DFT results

Within DD-PBE0 on HSE06 geometries, the Ge(Si)-C(N) associate in beta-silicon nitride (charge 0, spin 1/2, on the N site with 3 Si at a mean 1.73 Å, about Cs symmetry, nucleus: N with 2 Si at 1.72 Å and 1 Ge at 1.82 Å, 3.02 Å from the atom with the most spin, mean of 2 alike) is found to have an isotropic hyperfine parameter A_iso of ¹⁴N of 1.46 MHz, a ¹⁴N dipolar HFCC A_dip (A∥ = A_iso + 2A_dip) of 0.69 MHz, a ¹⁴N quadrupole coupling constant e²qQ/h of -2.74 MHz and a net spin within the atom's Voronoi cell of 0.010 electrons.
The B(i) defect in zinc-blende boron nitride (charge 0, spin 1/2, about C2v symmetry, nucleus: N with 3 B at 1.28 to 1.43 Å, with the most spin) was studied in r²SCAN on HSE06 geometries (remark: in a test radical the isotropic part was over 25% off the all-electron value), where its isotropic hyperfine parameter A_iso of ¹⁴N equals 32.0 MHz and its ¹⁴N dipolar HFCC A_dip (A∥ = A_iso + 2A_dip) equals 28.6 MHz.
B on Ga's site in wurtzite GaN (P63mc) (charge +1, spin 1/2, about C3v symmetry, nucleus: N with 4 Ga at 1.94 to 1.95 Å, 2.98 Å from the atom with the most spin, mean of 3 alike) was studied in r²SCAN on HSE06 geometries (remark: in a test radical the isotropic part was over 25% off the all-electron value), where its isotropic hyperfine parameter A_iso of ¹⁴N equals 4.93 MHz and its ¹⁴N dipolar HFCC A_dip (A∥ = A_iso + 2A_dip) equals 2.79 MHz.
Within hybrid DFT (HSE06), the Zn(Si) defect in sinoite (disilicon dinitride oxide) (charge +1, spin 3/2, about C1 symmetry, nucleus: N with 2 Si at 1.74 to 1.75 Å and 1 Zn at 1.92 Å, 3.02 Å from the atom with the most spin) (remark: not fully relaxed) is found to have an isotropic hyperfine parameter A_iso of ¹⁴N of 8.64 MHz, a ¹⁴N dipolar HFCC A_dip (A∥ = A_iso + 2A_dip) of 12.4 MHz, a ¹⁴N quadrupole coupling constant e²qQ/h of 4.84 MHz, a η_Q of 0.36, a net spin within the atom's Voronoi cell of 0.796 electrons and a site-projected net spin of s character (PAW sphere) of 0.019 electrons.